Computed values

Au3NiKC6N6 (space group P312), neutral N on the C site, 34-atom host supercell by vdW-DF2 => cell spin magnetic moment 3.004 μ_B, maximum spin magnetic moment on a single atom 1.588 μ_B
Nb2O5 (space group P-1), Ru substituting for Nb, 1 in 8 by r2SCAN meta-GGA => cell spin magnetic moment 3 μ_B, maximum spin magnetic moment on a single atom 1.452 μ_B
SnGeSi2O8 (space group Pm), N-on-O substitution (site 2 of 8), doped with 12.5% nitrogen by DFT-LDA => cell spin magnetic moment 1 μ_B, maximum spin magnetic moment on a single atom 0.687 μ_B
Zn5Be5S8Te2 (space group Cm), Au-on-Zn substitution (site 3 of 5), substituted fraction x = 1/10 by MS-B86bl (remark: doubtful) => cell spin magnetic moment 0.341 μ_B, maximum spin magnetic moment on a single atom 0.059 μ_B
ZnCoSr2O2Se2 (space group Cm), F-on-O substitution (next to 1 Zn), substituted fraction x = 1/8 by r²SCANh (remark: doubtful) => cell spin magnetic moment 0.000 μ_B, maximum spin magnetic moment on a single atom 2.301 μ_B
SrI4 (space group P-1), neutral native I interstitial, 30-atom host supercell by r²SCAN+D4 => cell spin magnetic moment 1 μ_B, maximum spin magnetic moment on a single atom 0.337 μ_B
YLiB4H16 (space group P-42m), neutral native H interstitial, 44-atom host supercell by r²SCAN+D3(BJ) => cell spin magnetic moment 1 μ_B, maximum spin magnetic moment on a single atom 0.354 μ_B
HgCd2S2Te (space group I-4m2), Bi-on-Te substitution, substituted fraction x = 1/5 by r²SCAN+D3(BJ) (remark: doubtful: the moment doesn't fit the electron count, so bands are partly filled on this k-mesh) => cell spin magnetic moment 1.23 μ_B, maximum spin magnetic moment on a single atom 0.333 μ_B
Mg2BaSb2 (space group I4/mmm), neutral missing Sb atom, 45-atom host supercell by TASK (remark: doubtful: the moment doesn't fit the electron count, so bands are partly filled on this k-mesh) => cell spin magnetic moment 0.745 μ_B, maximum spin magnetic moment on a single atom 0.009 μ_B
cupric sulfate (CuSO4), N-on-O substitution (1-fold site) in a sheet, substituted fraction x = 1/16 by DFT (PBEsol) (remark: not the ground state) => cell spin magnetic moment 3 μ_B, maximum spin magnetic moment on a single atom 0.539 μ_B
seligmannite PbCuAsS3, Cl-on-S substitution (site 3 of 4), substituted fraction x = 1/12 by r²SCAN+rVV10 => cell spin magnetic moment 1 μ_B, maximum spin magnetic moment on a single atom 0.306 μ_B
CaMgAsO4F (space group C2/c), Sn substituting for As, 1 in 4 by mBJ => cell spin magnetic moment 1 μ_B, maximum spin magnetic moment on a single atom 0.489 μ_B
Bi2AgRuO6 (space group R3), neutral H at an interstitial site, 30-atom host supercell by r2SCAN meta-GGA => cell spin magnetic moment 8 μ_B, maximum spin magnetic moment on a single atom 1.590 μ_B
nickel tungsten oxide (NiWO4) (space group P2/c), Pd-on-Ni substitution, doped with 25% palladium by HLE17 (remark: not the ground state) => cell spin magnetic moment 4 μ_B, maximum spin magnetic moment on a single atom 1.626 μ_B
CrTiZrN3 (space group I4mm), B substituting for N (next to 4 Cr, 1 Ti and 1 Zr), 1 in 15 by HSE06 hybrid DFT => cell spin magnetic moment 10.19 μ_B, maximum spin magnetic moment on a single atom 2.741 μ_B
SrLa3Zn2 (space group P4/mmm), Cu substituting for Zn, 1 in 8 by r2SCAN meta-GGA (remark: doubtful) => cell spin magnetic moment 2.002 μ_B, maximum spin magnetic moment on a single atom 0.259 μ_B
PtS (space group P42/m), Re substituting for Pt (site 2 of 3), 1 in 16 by r²SCAN+rVV10 => cell spin magnetic moment 1 μ_B, maximum spin magnetic moment on a single atom 0.642 μ_B
Mo3Zn2O8 (space group P63mc), Cr-on-Zn substitution (4-fold site), substituted fraction x = 1/4 by r²SCAN+rVV10 (remark: doubtful: this method may have relaxed the cell to another structure than the given one) => cell spin magnetic moment 4 μ_B, maximum spin magnetic moment on a single atom 2.515 μ_B
alpha-ZrBaP2O8 (space group C2/m), F-on-O substitution (site 3 of 3), substituted fraction x = 1/24 by WC => cell spin magnetic moment 1 μ_B, maximum spin magnetic moment on a single atom 0.652 μ_B
rhombohedral bismuth iron oxide (space group R3c), Mo-on-Fe substitution, substituted fraction x = 1/6 by vdW-DF-C09 => cell spin magnetic moment 2.062 μ_B, maximum spin magnetic moment on a single atom 3.719 μ_B
WMoS4 (space group P-6m2), Bi substituting for S (next to 3 Mo), 1 in 16 by DFT (PBEsol) => cell spin magnetic moment 0.930 μ_B, maximum spin magnetic moment on a single atom 0.278 μ_B
Ga7As5Sb2 (space group Imm2), neutral missing As atom (site 1 of 3), 28-atom host supercell by DFT (PBEsol) (remark: doubtful) => cell spin magnetic moment 0.198 μ_B, maximum spin magnetic moment on a single atom 0.022 μ_B
cation-ordered rock salt trilithium niobate, Ni-on-Li substitution, substituted fraction x = 1/12 by LDA+U => cell spin magnetic moment 1 μ_B, maximum spin magnetic moment on a single atom 0.987 μ_B
beta-divanadium pentoxide, Ni-on-vanadium substitution (4-fold site), substituted fraction x = 1/8 by PBEsol+SOC => cell spin magnetic moment 0.999 μ_B, maximum spin magnetic moment on a single atom 0.596 μ_B, maximum absolute local orbital moment 0.005 μ_B